At the HISS level, a Si vacancy with added H near the interface of HfO2/SiO2 on Si0.75Ge0.25(001) strained to Si (3.1 Å beneath interface 1 in Si0.75Ge0.25, upper (001) Si0.75Ge0.25–SiO2 interface) (remark: one site in one model; shallow levels aren't counted; a charge that is stable in HSE06 wasn't tried in r2SCAN) shows a stable charge with the Fermi level at the VBM of Si0.75Ge0.25 of -3 e and a stable charge with the Fermi level at the CBM of Si0.75Ge0.25 of -4 e.